DFT results

1. Mo(110)-(2×1)-O (θ = 1/2, 3-fold hollow sites), Mo atom (in Cl3MoO; bonded to O and 3 Cl, and to 2 O of the surface) of reacted MoOCl4 (split into Cl3MoO (on Mo and O) and Cl (on Mo)), coverage 0.89 per nm²: r²SCAN ΔSCF on r²SCAN+rVV10 geometries (remark: not checked against measurements; other products may be lower; less sure for a transition metal in a compound) Mo 3d5/2 binding energy shift vs. gaseous MoOCl4 (reference Mo bonded to O and 4 Cl) after adding the work function of the surface without the adsorbate -5.54 eV, initial-state part of the Mo 3d5/2 shift (relative to Mo bonded to O and 4 Cl in gaseous MoOCl4, after adding the adsorbate-free surface's work function) -2.32 eV, final-state (screening) part of the Mo 3d5/2 shift (relative to Mo bonded to O and 4 Cl in gaseous MoOCl4, after adding the adsorbate-free surface's work function) -3.22 eV
2. α-cristobalite SiO2(101) with 4.9 single silanols per nm², Mo atom (in C6H16MoN3; bonded to 3 N, and to O of the surface) of the adsorbed product of the step O-Mo(NtBu)2(NMe2)* → O-Mo(NtBu)(NMe2)(NH)* + Me2C=CH2 (earlier: Mo(NtBu)2(NMe2)2 binds at O-H and loses NMe2 as HNMe2), coverage 0.61 per nm²: PBEsol ΔSCF on r²SCAN+rVV10 geometries (remark: not checked against measurements; the product may have lower forms; less sure for a transition metal in a compound) core-level Mo 3d5/2 binding-energy shift (relative to Mo bonded to 4 N in gaseous Mo(NtBu)2(NMe2)2) 1.32 eV
3. bare W(110), Mo atom (in C8H22MoN4; bonded to H and 4 N, and to 2 W of the surface) of reacted Mo(NMe2)4 (split into C8H22MoN4 (on W) and 2 × H (on W)), coverage 0.88 per nm²: RPBE ΔSCF on r²SCAN+rVV10 geometries (remark: not checked against measurements; other products may be lower; less sure for a transition metal in a compound) core-level Mo 3d5/2 binding-energy shift (relative to Mo bonded to 4 N in gaseous Mo(NMe2)4, after adding the adsorbate-free surface's work function) -0.59 eV
4. bare Ru(0001), Mo atom (in MoO2; bonded to 2 O, and to 2 Ru of the surface) of the adsorbed product of the step MoO2Cl* → MoO2* + Cl* (earlier: MoO2Cl2 dissociates at its bond to Cl), coverage 0.99 per nm²: PBEsol ΔSCF on r²SCAN+rVV10 geometries (remark: not checked against measurements; the product may have lower forms; less sure for a transition metal in a compound) work-function-corrected Mo 3d5/2 BE shift (adsorbate-free surface Φ added) relative to Mo coordinated by 2 O and 2 Cl in gas-phase MoO2Cl2 -5.39 eV
5. (0001) surface of β-Si3N4 with NH2 and NH coverages of 6.0 and 6.0 nm⁻², Mo atom (in C10H24MoN3; bonded to 3 N, and to N of the surface) of the adsorbed product of the step N-H* + Mo(NtBu)2(NMe2)2 → N-Mo(NtBu)2(NMe2)* + HNMe2, coverage 0.67 per nm²: r²SCAN ΔSCF on r²SCAN+rVV10 geometries (remark: not checked against measurements; the product may have lower forms; less sure for a transition metal in a compound) core-level Mo 3d5/2 binding-energy shift (relative to Mo bonded to 4 N in gaseous Mo(NtBu)2(NMe2)2) -0.75 eV, initial-state part of the Mo 3d5/2 shift (relative to Mo bonded to 4 N in gaseous Mo(NtBu)2(NMe2)2) 0.05 eV, final-state (screening) part of the Mo 3d5/2 shift (relative to Mo bonded to 4 N in gaseous Mo(NtBu)2(NMe2)2) -0.80 eV
6. bare C54-TiSi2(001), Mo atom (in ClMoO2; bonded to 2 O and Cl, and to 2 Si and Ti of the surface) of reacted MoO2Cl2 (split into ClMoO2 (on Si and Ti) and Cl (on Ti)), coverage 0.64 per nm²: r²SCAN ΔSCF on r²SCAN+rVV10 geometries (remark: not checked against measurements; the thin slab distorts; the surface is metastable, as it has a lower form; other products may be lower; less sure for a transition metal in a compound) work-function-corrected Mo 3d5/2 BE shift (adsorbate-free surface Φ added) relative to Mo coordinated by 2 O and 2 Cl in gas-phase MoO2Cl2 -7.24 eV, Mo 3d5/2 core-level shift excluding final-state screening (vs. Mo coordinated to 2 O and 2 Cl in MoO2Cl2 gas, adsorbate-free substrate work function added) -3.15 eV, final-state (screening) part of the Mo 3d5/2 shift (relative to Mo bonded to 2 O and 2 Cl in gaseous MoO2Cl2, after adding the adsorbate-free surface's work function) -4.09 eV